DFT results

compound; symmetry; case; method; remark; result
Ca3La3B5O15; P63mc; -; DFT (r2SCAN); signs depend on the cell's orientation; "piezoelectric charge constant (d15) 0.9 pC/N; piezoelectric charge constant (d31) 0.3 pC/N; piezoelectric charge constant (d33) -0.4 pC/N"
zinc metaarsenite; P42/mbc; at T = 300 K; DFT (r2SCAN); -; "lattice thermal conductivity along the a axis within a single 100 nm grain 1.5 W/m-K; lattice thermal conductivity along the b axis within a single 100 nm grain 1.5 W/m-K; κL along c in a single 100 nm grain 3.9 W/m-K"
Ca4GeS5; I4; -; DFT (r2SCAN); signs depend on the cell's orientation; "electro-optic coefficient r33 -8.50 pm/V; electro-optic coefficient r51 -7.99 pm/V; electro-optic coefficient r41 1.35 pm/V; electro-optic coefficient r13 -1.19 pm/V"
Y3O4Br; Cmcm; at T = 300 K; DFT (r2SCAN); -; "frequency at 50% cumulative lattice thermal conductivity for 100 nm grains 117 cm⁻¹; frequency at 90% cumulative lattice thermal conductivity for 100 nm grains 302 cm⁻¹"
Al4As2O9; Pbam; -; DFT (r2SCAN); -; "percentage lattice strain Δa/a at 1% volume dilatation 0.41; relative change in lattice constant b (%) for a volume expansion of 1% 0.38; percent expansion of the c axis for 1% volume expansion 0.22"
ScNaSi2O6 pyroxene; -; -; DFT (r2SCAN); -; "first moment of the normalized sodium partial phonon density of states 183 cm⁻¹; first moment of the normalized scandium partial phonon density of states 302 cm⁻¹; first moment of the normalized silicon partial phonon density of states 588 cm⁻¹; first moment of the normalized oxygen partial phonon density of states 506 cm⁻¹"
Al7BN8; Cm; -; DFT (r2SCAN); -; "vibrational Helmholtz free energy at 50 K 102 meV atom⁻¹; vibrational Helmholtz free energy at 100 K 102 meV atom⁻¹; vibrational Helmholtz free energy at 200 K 99 meV atom⁻¹; vibrational Helmholtz free energy at 298 K 92 meV atom⁻¹; vibrational Helmholtz free energy at 600 K 41 meV atom⁻¹; vibrational Helmholtz free energy at 1000 K -77 meV atom⁻¹"
barium calcium titanium hydride (BaCa2Ti2H14); I4/mmm; at T = 600 K; DFT (r2SCAN); -; "frequency below which phonons contribute 50% of κL 65 cm⁻¹; frequency below which phonons contribute 90% of κL 185 cm⁻¹"